Simulation summary

B8 aluminium phosphide, Rh substitutional on Al (Rh_Al), 1 out of 24
functional: HSEsol
average DOS within approximately ±0.4 eV of the Fermi level: 0.094 states/eV per atom